Calculated properties

At the r2SCAN meta-GGA level, an atomically thin sheet of ordered Sb2S1.5Se1.5 (+4% biaxial strain in its plane) shows a directionally averaged hole effective mass (harmonic mean) of 0.484 mₑ, an energy difference ΔE with respect to the unstrained lattice of 13.73 meV per atom and an average in-plane stress σ2D (+ tensile, − compressive) of 1.395 N/m. According to HSE06+D3(BJ), Ti3S4Te2 (space group P-3m1) (-2.25% biaxial strain in the (0001) plane) has a density of states N(E) averaged over approximately EF ± 0.2 eV of 0.238 states/eV per atom. At the HSE06+BSE level, GeF4 (space group C2/c) shows an electron–hole binding energy of the lowest direct excitonic state of 3.766 eV, a lowest bright exciton energy of 5.293 eV and a n(589 nm) with excitonic effects of 1.440. According to EAM (force field), orthorhombic PdFeTa3 (space group Cmme) has a min. optical phonon freq. at Γ (imag. as negative) of 28.57 cm-1. According to DFT (PBEsol), KRbCd2Ir2Cl12 (space group C2) (-1% uniaxial strain along [100]) has an atomic volume of 28 Å³/atom. At the v2-sregTM level, orthorhombic Fe6VTi5 (space group Immm) shows a magnetic moment per atom of 0.0 Bohr magnetons per atom. According to PET-OMat-S (machine-learned potential), PtN2 (space group Pa-3) (+0.5% uniaxial strain along [001]) has an atomic volume of 10 Å³/atom. According to rVV10, MnCoAl2 (space group P4/mmm) (on the lattice of MnCoZn2) has a magnetic moment per atom of 0.8 Bohr magnetons per atom.